Calculated properties

reaction Cu(CF2C(O)CHC(CF3)O)(cod)* → Cu(cod)* + CF2C(O)CHC(CF3)O* on Al/Cu-terminated η2-CuAl(001) (axes b < c < a), cod: 1,5-cyclooctadiene; optB88-vdW//rev-vdW-DF2 (remark: the same calculation in rev-vdW-DF2 missed its lab check); activation energy from the adsorbed reactant 0.38 eV
C substituting for Si at the Σ5 (210)[001] symmetric tilt grain boundary in diamond-cubic Si, substituting for Si 0.8 Å from the boundary plane, charge state 0, 1 solute per 0.99 nm²; r²SCAN (remark: not checked against measurements); energy of the segregated solute minus that of the solute on a substitutional site in bulk Si -0.22 eV
initially bare 4H-SiC(11-20), after adsorbing 7.5 I per nm², removal of one surface atom as CI4(g), 1.07 nm² cell; r²SCAN+rVV10 (remark: not checked against measurements; an upper bound); removal energy at the easiest site found, with any ligands taken from the surface 5.52 eV
bare θ-TaN(0001), ending in Ta, ordered monolayer of the phosphonic acid C8H19O3P (R-PO(OH)2 → RPO3H* + ½ H2, R = octyl); optB88-vdW on rev-vdW-DF2 geometries (remark: this kind of calculation missed its lab check; at one density or more, a head's P has sunk onto the metal, so it's no plain phosphonate; at one density or more, a packing that reacted further is lower, so the layer may not last; at one density or more, a proton has passed between the heads, so the equation gives their average form); SAM packing density with the lowest energy per adsorbate (3.36 vs 3.84 vs 4.48) 3.84 molecules/nm²
monoclinic zirconium oxide (#14), aluminum–nitrogen defect pair (AlZr–NO), charge state +1, total spin 1/2, O site with CN = 3 (avg. O–Zr 2.09 Å), point group ≈ C1; PBEsol on HSE06 geometries (remark: this charge is never the stable one); net unpaired spin on all aluminum atoms combined 0.00 electrons; net unpaired spin on all nitrogen atoms combined 0.72 electrons; net unpaired spin on all oxygen atoms combined 0.27 electrons; net unpaired spin on all zirconium atoms combined 0.01 electrons
ZnO (zinc(II) oxide), copper–nitrogen defect pair (CuZn–NO), ground-state configuration in each charge state; DD-r²SCAN (remark: not checked against measurements); lowest principal elastic dipole moment at charge 0 (positive sign: defect expands the lattice) -1.2 eV; intermediate principal elastic dipole component, charge 0 (sign convention: positive = expansive) 0.8 eV; highest principal component of the elastic dipole tensor, P_max (charge state 0, positive for expansion of the host) 2.6 eV
wurtzite AlN (P63mc), Be on Al's site next to C on N's site, charge -1, spin 1/2, about C3v symmetry, nucleus: C with 3 Al at 1.90 Å, part of the defect and with the most spin; DD-PBE0 on HSE06 geometries; isotropic HFCC for ¹³C 36.3 MHz; b(¹³C) (where A∥ = a + 2b) 55.8 MHz; site spin magnetisation (Voronoi-cell integration) 0.650 electrons
a Ga vacancy near the interface of Al2O3 on In0.5Ga0.5As(110), 1.0 Å into the In0.5Ga0.5As from interface 1, the upper (110) face of In0.5Ga0.5As against Al2O3, at a site bonded to 3 As + 1 O; HSE06 (remark: one site in one model; the carrier is trapped on other atoms nearby; this method missed its lab check); Fermi contact coupling of 115In at the atom carrying the most spin, charge state -2 4835.5 MHz